First-principles data

chalcopyrite ZnSiP2 (I-42d) / r²SCAN / mean linear CTE at 300 K 5.4 ×10⁻⁶ K⁻¹ / average linear thermal expansion coefficient between 300 and 1000 K 6.4 ×10⁻⁶ K⁻¹ / fully quasi-harmonic thermal expansion coefficient at 300 K 5.5 ×10⁻⁶ K⁻¹ / mode-averaged Grüneisen parameter ⟨γ⟩ at T = 300 K 0.82 / (∂P/∂T)_V at 300 K 1.5 MPa/K / relative volume increase due to zero-point motion 0.53 % of volume [experimental value: linear thermal expansion coefficient 4.4 10⁻⁶/K (chalcopyrite, polycrystal, 298 K)]
Ag2Mg3F8 (C2/m) / r²SCAN / root-mean-square displacement of silver atoms along a at 298 K 0.112 Å / rms displacement of Ag along the b axis at 298 K 0.138 Å / r.m.s. amplitude of thermal vibration of Ag along the c-axis at T = 298 K 0.136 Å / root-mean-square displacement of magnesium atoms along a at 298 K 0.116 Å / rms displacement of Mg along the b axis at 298 K 0.097 Å / r.m.s. amplitude of thermal vibration of Mg along the c-axis at T = 298 K 0.096 Å
ZnScRhO4 (Imma) / r²SCAN / rms deviation of rhodium atoms from their equilibrium positions along one axis at 0 K 3.0 pm / rms deviation of rhodium atoms from their equilibrium positions along one axis at 300 K 5.5 pm
YTiO3F (C2/m, monoclinic), electrons / HSE06 + spin-orbit coupling (remark: The electrons are so heavy that they may hop rather than move in bands, which the calculation assumes) / Seebeck coefficient α for a doping density of 1e+18/cm³ at 300 K -743 μV K⁻¹ / Seebeck coefficient α for a doping density of 1e+19/cm³ at 300 K -544 μV K⁻¹ / Seebeck coefficient α for a doping density of 1e+20/cm³ at 300 K -345 μV K⁻¹ / Seebeck coefficient α for a doping density of 1e+21/cm³ at 300 K -141 μV K⁻¹